Simulation summary

crystal & space group & case & functional & remark & result \\
\hline
O6 Pt1 Sn1 Sr2 & Fm$\bar{3}$m & - & PBEsol & - & reflectance at 589 nm 17.67 %; extinction coefficient at 589 nm 0.079; refractive index at 193 nm 2.026; extinction coefficient at 193 nm 0.880; lowest optical phonon at the zone centre (negative if imaginary) -228.1 cm⁻¹ \\
Al1 Ga1 Ni1 Y1 & Cmc2$_1$ & - & HSE06 & - & volume 17.4 Å³/atom \\
S3 W2 & P2$_1$/m & -0.5% equibiaxial strain in (001) & GFN1-xTB (tight binding) & - & volume 17.0 Å³/atom \\
Cd2 Li1 Mg1 Sc8 Zn4 & P2/m & - & PBEsol & - & density of states within about 0.4 eV of the Fermi level 0.976 states/eV per atom \\
Ba2FeMoO6 & P4/mmm & - & TASK & - & theoretical band gap 0.00 eV \\
Hf2 S1 Se7 Zr2 & P3m1 & - & rev-vdW-DF2 & - & volume 24.6 Å³/atom \\
Cr1 Mn2 Pt1 & Fm$\bar{3}$m & - & PET-OMat-S (machine-learned potential) & without LO-TO splitting & highest zone-center phonon 202 cm-1 \\
Cl2 La2 Sn1 & R$\bar{3}$m & - & HSE06+D3 & - & volume 33.3 Å³/atom \\